Compound & Space group & Case & measured & Functional & Remark & EA [eV] \\
\hline
rhombohedral ordered In₀.₂Ga₀.₂Al₀.₆As (112̄0) & R3m, No. 160 & film thickness 8.2 Å & - & LDA & - & 4.31 \\
rhombohedral ordered InTe₀.₅Se₀.₅ & R3m, No. 160 & free-standing 2D crystal, number of layers: 1 & - & HSE06 & doubtful & 4.15 \\
tetragonal Li₃Cl₂I (100) & I4/mmm, No. 139 & film thickness 11.6 Å & - & GGA-PBEsol & - & 1.88 \\
GeSiO4 & C2221 & (110) surface, 5.0 Å film & - & revTPSS & - & 3.94 \\
hexagonal La₂O₃ (101̄1) & - & film thickness 11.8 Å & La2O3 (P-3m1): electron affinity 1.9 eV & r²SCAN & - & 0.84 \\
BiSc₃Se₂Te₄ & - & free-standing 2D crystal & - & LDA & doubtful & 5.26 \\
trigonal MgHgZnS₃ (112̄0) & P3m1, No. 156 & film thickness 4.0 Å & - & GGA-PBEsol & - & 3.59 \\
InGaAlAs3 & P3m1 & (11-20) surface, 4.1 Å film & - & GGA-PBEsol & - & 3.72 \\
2H-WTe₂ & - & free-standing 2D crystal, 3-layer slab & - & HSE06@PBE & - & 3.39 \\
anticotunnite Na₂S (001) & - & film thickness 4.2 Å & - & GGA-PBEsol & - & 1.42 \\
Ga3Te2Se & Cm & sheet, 2 layers & - & r2SCAN+D3(BJ) & doubtful & 3.81 \\
SrFI & - & free-standing 2D crystal & - & GGA-PBE & - & 2.24 \\
tetragonal ordered In₀.₂₅Ga₀.₂₅Al₀.₅N (100) & I4̄, No. 82 & film thickness 9.1 Å & - & r2SCAN+D3(BJ)-ATM & - & 4.33 \\
α-quartz SiO₂ (0001) & - & film thickness 5.5 Å & SiO2 (amorphous): electron affinity 0.9 eV (298 K) & vdW-DF & - & 5.13 \\
InTe & P-6m2 & sheet, 3 layers & - & LDA & - & 4.41 \\
tetragonal ordered Sc₀.₅Al₀.₅N (110) & P4/mmm, No. 123 & film thickness 15.0 Å & - & r2SCAN+D3(BJ)-ATM & - & 2.21 \\
SnPtSe₄ & - & free-standing 2D crystal & - & r²SCAN & - & 4.74 \\
SnGeBi4Te8 & Cm & sheet, 1 layer & - & HSE06@PBE & doubtful & 4.69 \\
monoclinic InS & C2/m, No. 12 & free-standing 2D crystal, 5-layer slab & - & LDA & - & 4.52 \\
wurtzite ZnO (101̄0) & - & film thickness 5.6 Å & electron affinity 4.6 eV (single crystal, (10-10) face, sputtered and annealed, extrapolated to time zero after annealing, ARUPS) & PBE+D3 & - & 4.50 \\
galena (PbS) & - & (110) surface, film thickness 4.2 Å & PbS (Fm-3m): electron affinity 4.6 eV (300 K) & GGA-PBEsol & - & 3.15 \\
orthorhombic ordered Sn₀.₅Si₀.₅O₂ (010) & Cmmm, No. 65 & film thickness 9.8 Å & - & PBEsol+D3 & - & 5.84 \\
rock-salt ScN (001) & Fm3̄m, No. 225 & film thickness 6.7 Å & - & GGA-PBE & - & 3.32 \\
trigonal ordered Cd₀.₅Zn₀.₅O (112̄0) & P3m1, No. 156 & film thickness 10.1 Å & - & rev-vdW-DF2 & - & 5.26 \\
monoclinic ScAlO₃ (001) & C2/m, No. 12 & film thickness 19.2 Å & - & GGA-PBE & - & 2.17 \\
In2AlPSb2 & Imm2 & (010) surface, 11.0 Å film & - & GGA-PBEsol & - & 4.27 \\
orthorhombic Ga₃AsSb₂ (110) & Cmc2₁, No. 36 & film thickness 4.1 Å & - & GGA-PBEsol & - & 3.77 \\
M-YTaO4 & C2/c & (010) surface, 16.6 Å film & - & BLYP & - & 3.20 \\
LiZnSb & P63mc & (11-20) surface, 8.7 Å film & - & r²SCAN & - & 3.25 \\
In₂O₃ & - & (0001) surface slab, t ≈ 10 Å, outermost In atoms replaced with Y & - & GGA-PBEsol & - & 1.91 \\
ordered Mg₀.₅Zn₀.₅O & - & (110) surface slab, approximately 8 Å thick, {100} in cubic notation & - & HSE06@PBE & - & 2.88 \\
distorted antiperovskite Ca₃NAs (001) & - & film thickness 13.3 Å & - & HSE06 & - & 1.41 \\